DFT results

Compound, Case, Functional, Remark, Result
bare Mo(110) surface, "Cl atom (bonded to 3 Mo of the surface; one of 2 alike) of reacted AlMeCl2 (split into CH3Al (on Mo) and 2 × Cl (on Mo)), adsorbate coverage of 0.89 per nm²", PBEsol ΔSCF on r²SCAN+rVV10 geometries, not checked against measurements; other products may be lower, "core-level Cl 2p3/2 binding-energy shift (relative to Cl bonded to Al in gaseous AlMeCl2, after adding the adsorbate-free surface's work function) -1.63 eV"
"hydroxylated monoclinic HfO2(-111) surface (2.3 terminal OH/nm², 2.3 bridging OH/nm²)", "Cl atom (bonded to Si; accepting an H bond from O) of intact adsorbed SiMe2Cl2, adsorbate coverage of 0.76 per nm²", r²SCAN ΔSCF on r²SCAN+rVV10 geometries, "not checked against measurements; partly dissociated, with a bond stretched by over 18%; at best metastable, as a reacted form is lower", core-level Cl 2p3/2 binding-energy shift (relative to Cl bonded to Si in gaseous SiMe2Cl2) -1.70 eV; initial-state part of the Cl 2p3/2 shift (relative to Cl bonded to Si in gaseous SiMe2Cl2) -0.50 eV; final-state (screening) part of the Cl 2p3/2 shift (relative to Cl bonded to Si in gaseous SiMe2Cl2) -1.20 eV
clean α-Al2O3(0001), "Cl atom (bonded to W; Cl-W 2.29 Å) of intact adsorbed WOCl4, adsorbate coverage of 0.73 per nm²", HSE06 ΔSCF on r²SCAN+rVV10 geometries, "not checked against measurements; partly dissociated, with a bond stretched by over 18%; at best metastable, as a reacted form is lower; a bond of the surface opens; less sure, as electrons probably drifted into a level that the hole pulls down", Cl 2p3/2 BE shift (reference: Cl attached to W in WOCl4 vapor) -1.47 eV
α-cristobalite SiO2(101) with 4.9 Q³ silanols/nm², "Cl atom (bonded to Mo) of intact adsorbed MoCl5, adsorbate coverage of 0.61 per nm²", HSE06 ΔSCF on r²SCAN+rVV10 geometries, not checked against measurements, Cl 2p3/2 BE shift (reference: Cl attached to H in HCl vapor) -2.13 eV